I4/mmm Nd2O2Te(103) on R-3m La2GeI2(0001)
functional: r2SCAN+rVV10
work of separation: 0.31 J/m²
minimum interfacial distance: 3.30 Å
interface dipole barrier: -0.27 eV

P4/mmm MnPt(110) on Pnma BiF3(101)
functional: r2SCAN+rVV10
remark: this method failed a lab check: work of separation
work of separation: 1.03 J/m²

L12 TmIn$_{3}$(111)/face-centered cubic Al(111) interface
functional: r2SCAN+rVV10
work of separation: 1.53 J/m²
minimum interfacial distance: 2.77 Å
V$_{CPD}$: 0.01 eV

trigonal MgI$_{2}$(0001)/cubic AlAs(111)A interface
functional: r2SCAN+rVV10
work of separation: 0.29 J/m²
minimum interfacial distance: 3.36 Å
interface dipole barrier: -0.70 eV

Fm-3m HoS(100) on Fm-3m HfO2(110)
functional: r2SCAN+rVV10
remark: this method failed a lab check: work of separation
work of separation: 1.21 J/m²

TiN(001) in contact with corundum-type Al$_{2}$O$_{3}$(11$\bar{2}$0)
functional: r2SCAN+rVV10
remark: this method failed a lab check: a work of adhesion's change between two substrates
work of separation: 0.93 J/m²
work of adhesion (capped at twice the metal surface energy): 0.93 J/m²
Young contact angle θ$_{Y}$: 118 degrees

cubic InSb(110)/TiO$_{2}$(110) (P4$_{2}$/mnm) interface
functional: r2SCAN+rVV10
work of separation: 0.67 J/m²
minimum interfacial distance: 2.27 Å
interface dipole barrier: -0.57 eV

trigonal CaMg$_{2}$N$_{2}$(0001)/chalcopyrite AgInTe$_{2}$(110) interface
functional: r2SCAN+rVV10
work of separation: 0.54 J/m²
minimum interfacial distance: 2.13 Å
interface dipole barrier: -1.68 eV

orthorhombic LaLuO$_{3}$(111)/hexagonal AlN(10$\bar{1}$0) interface
functional: r2SCAN+rVV10
work of separation: 2.28 J/m²
minimum interfacial distance: 1.75 Å
interface dipole barrier: -1.74 eV

Fm-3m ThP(100) on Fddd TiGe2(111)
functional: r2SCAN+rVV10
work of separation: 1.53 J/m²
minimum interfacial distance: 2.46 Å
V$_{CPD}$: -1.52 eV

rhombohedral LaAlO$_{3}$(10$\bar{1}$4)/monoclinic Ga$_{2}$Se$_{3}$(010) interface
functional: r2SCAN+rVV10
work of separation: 1.29 J/m²
minimum interfacial distance: 1.86 Å
interface dipole barrier: -0.88 eV

P6/mmm TiB2(0001) on P21212 Pd7Se4(110)
functional: r2SCAN+rVV10
work of separation: 4.42 J/m²
minimum interfacial distance: 2.53 Å
V$_{CPD}$: -0.46 eV